| Crystal | Symmetry | Case | Theory | Remark | Result | measured |
|---|---|---|---|---|---|---|
| MgZn5O6 | P-4m2 | Ni substituting for Zn (site 1 of 3), 1 in 20 | r2SCAN | - | unit-cell parameter a 3.234 Å; unit-cell edge length c 13.53 Å; mean distance between the dopant and its 4 nearest neighbours 1.974 Å; volumetric strain based on volume per atom -0.066 % | - |
| CoYSb$_2$ | #129 | - | PBEsol+SOC | - | D(E) averaged from about 0.2 eV below to about 0.2 eV above E$_F$ 0.569 states/eV per atom; largest local spin magnetic moment μ$_{spin}$ 0.839 μB; maximum absolute local orbital moment 0.045 μB | - |
| Ti$_4$As$_3$ | #220 | - | TPSS | - | D(E) averaged from about 0.4 eV below to about 0.4 eV above E$_F$ 0.810 states/eV per atom | - |
| Ge$_2$TeSe$_6$ | #12 | - | HSE06 | - | D(E) averaged from about 0.4 eV below to about 0.4 eV above E$_F$ 0.098 states/eV per atom | - |
| Cd$_3$Mg$_3$Se$_4$Te$_2$ | #156 | bismuth-for-selenium substitution (site 1 of 4), substituted fraction x = 1/16 | r2SCAN | doubtful: the moment doesn't fit the electron count, so bands are partly filled on this k-mesh | theoretical width of the largest electronic gap close to E$_F$ 0.671 eV; theoretical gap between the highest occupied and lowest unoccupied levels 0.000 eV | - |
| Sn$_4$AgPd | #123 | (101)-oriented surface, 7.6 Å thick | HISS | doubtful: it includes the strain energy of another functional's geometry | surface energy 0.48 J/m2 | - |
| Mg$_2$CaS$_3$ | #164 | neutral copper interstitial defect, cell size N$_{atoms}$ = 24 | LDA | doubtful | theoretical width of the largest electronic gap close to E$_F$ 2.472 eV | - |
| Sr2Ir2GaGe | P4mm | - | vdW-DF-cx | - | volume 22.5 Å³ per atom | - |
| Nb$_2$PtS$_4$Se$_2$ | #12 | - | HSE06 | - | D(E) averaged from about 0.4 eV below to about 0.4 eV above E$_F$ 0.114 states/eV per atom | - |
| CoTe | #129 | free-standing 2D crystal, layer count 1 | LDA | - | D(E) averaged from about 0.2 eV below to about 0.2 eV above E$_F$ 1.213 states/eV per atom | - |
| SrHOBr | #186 | - | PBEsol | - | reciprocal of the direction-averaged inverse hole effective mass 1.242 m_e; G$_{Hill}$ 14.81 GPa; Hill Young's modulus E$_H$ 39.21 GPa; elastic tensor component C$_{11}$ 65.15 GPa; elastic tensor component C$_{12}$ 30.27 GPa | - |
| Y3Pt2AgIn3 | P31m | - | PBEsol | - | D(E) averaged from about 0.4 eV below to about 0.4 eV above E$_F$ 0.497 states/eV per atom | - |
| Fe$_3$Ge$_2$ | #166 | - | r2SCAN | - | magnetic moment per atom 1.34 μ_B/atom | Fe1.5Ge (alloy, Ni2In type, P63/mmc): saturation moment per atom 0.84 μB |
| FeCaO$_2$Cl | #12 | neutral iron vacancy, cell size N$_{atoms}$ = 30 | GAM | not the ground state | total spin magnetic moment of the cell 22 μB; largest local spin magnetic moment μ$_{spin}$ 3.779 μB | - |
| CeFe2P2 | I4/mmm | (100) surface, 7.6 Å film | r2SCAN | - | surface energy 1.88 J/m2 | - |
| Ga$_2$Zn$_2$Ca$_2$Ba | #166 | - | PET-MAD-S 1.6 (machine-learned potential) | - | compression modulus 34 GPa | - |
| Al$_2$In$_2$P$_3$As | #35 | neutral arsenic vacancy, 32-atom simulation cell, with respect to the elemental phases | PBEsol | - | defect formation energy 3.10 eV | - |
| Co$_3$NbC$_4$ | #221 | - | r2SCAN+rVV10 | - | D(E) averaged from about 0.4 eV below to about 0.4 eV above E$_F$ 0.426 states/eV per atom | - |
| Sb$_2$Se$_3$ | #14 | free-standing 2D crystal, layer count 1 | rVV10 | - | ⟨d$_{NN}$⟩ 2.635 Å; out-of-plane distance between the outermost atoms 3.079 Å; unit-cell parameter a 4.422 Å; length of lattice vector b 13.08 Å | - |
| Ga$_2$NbTa$_2$ | #127 | (100)-oriented surface, 6.8 Å thick | HSE06 | - | D(E) averaged from about 0.2 eV below to about 0.2 eV above E$_F$ 0.598 states/eV per atom | - |
| CaAuSb | P63mc | (10-10) surface, 16.1 Å film | PBEsol | - | electron affinity 3.90 eV | - |
| Sn$_2$SrGe$_2$ | #164 | (11$\bar{2}$0)-oriented surface, 9.6 Å thick | LDA | - | D(E) averaged from about 0.2 eV below to about 0.2 eV above E$_F$ 0.527 states/eV per atom | - |
| Ni$_6$PtCr | #69 | - | r2SCAN | - | volume 11.6 Å³ per atom | - |
| LaGe$_3$ | #166 | silicon-for-germanium substitution (12-fold site), 11.1% Si-doped | LDA | - | D(E) averaged from about 0.4 eV below to about 0.4 eV above E$_F$ 0.404 states/eV per atom | - |
| RhLiRbF$_6$ | #149 | (11$\bar{2}$0)-oriented surface, 10.5 Å thick | PBEsol | - | surface energy 0.75 J/m2 | - |
| CuCd$_2$P$_2$O$_8$ | #2 | (001)-oriented surface, 6.5 Å thick | TM | - | ionization potential 6.55 eV | - |
| Ga3Al2P2Sb3 | Cm | - | PBEsol+D3(BJ) | doubtful: it includes the strain energy of another functional's geometry | E$_{form}$ -0.18 eV per atom | - |
| B11 AuTi | #129 | lead-for-titanium substitution, substituted fraction x = 1/16 | r2SCAN | - | D(E) averaged from about 0.4 eV below to about 0.4 eV above E$_F$ 0.562 states/eV per atom | - |
| Ti3TaAl2N2 | P3m1 | O substituting for N (next to 3 Ta and 3 Ti), 1 in 8 | PBEsol | - | D(E) averaged from about 0.4 eV below to about 0.4 eV above E$_F$ 0.453 states/eV per atom | - |
| NbAs | I41md | Cd substituting for Nb, 1 in 18 | r2SCAN | doubtful | energy of substitution 3.39 eV | - |
| InScTe$_2$ | #160 | arsenic-for-tellurium substitution (site 1 of 2), substituted fraction x = 1/14 | r2SCAN | - | unit-cell parameter a 4.175 Å; unit-cell edge length c 24.27 Å; mean distance between the dopant and its 3 nearest neighbours 2.747 Å; volumetric strain based on volume per atom -1.954 % | - |
| YAg2Al2 | P4/nmm | - | PET-OMAD-S (machine-learned potential) | - | compression modulus 88 GPa | - |